[HSE06 ΔSCF on r²SCAN+rVV10 geometries] hydroxylated α-Al2O3(1-102), with 4.1 terminal OH and 4.1 bridging OH per nm², surface Al atom (bonded to 5 O, and to C of the adsorbate; 1.4 Å below the adsorbate-free surface's top heavy atom) beside reacted AlMe3 (split into C2H6Al (on Al and O) and CH3 (on Al)), coverage 0.82 per nm² (remark: its lab check passed, but had no case like this; its calibration, in a metal, may not carry over; other products may be lower): core-level Al 2p3/2 binding energy (from the vacuum level of the adsorbate-free surface, calibrated to one measured line) = 78.64 eV
[HSE06 ΔSCF on r²SCAN+rVV10 geometries] AlN(0001), with three F for every four top Al atoms, surface Al atom (bonded to 3 N, and to Cl of the adsorbate; 1.7 Å below the adsorbate-free surface's top heavy atom; one of 2 alike) beside intact adsorbed TiCl4, coverage 1.00 per nm² (remark: its lab check passed, but had no case like this; the slab has an unscreened polarization field; the slab's own field lowers the top's lines by roughly 0.55 eV against the substrate's; its calibration, in a metal, may not carry over; a bond of the surface opens): core-level Al 2p3/2 binding energy (from the vacuum level of the adsorbate-free surface, calibrated to one measured line) = 80.34 eV
[PBEsol ΔSCF on r²SCAN+rVV10 geometries] bare Al(111), surface Al atom (bonded to 9 Al, and to C of the adsorbate; 0.1 Å above the adsorbate-free surface's top heavy atom) beside the adsorbed product of the step CoCp(CO)2 → Co(C5H5)(CO)* + CO*, coverage 0.91 per nm² (remark: its lab check passed, but had no case like this; the product may have lower forms): core-level Al 2p3/2 binding energy (from the Fermi level, calibrated to one measured line) = 72.90 eV, core-level Al 2p3/2 binding-energy shift (relative to the substrate's own line) = 0.25 eV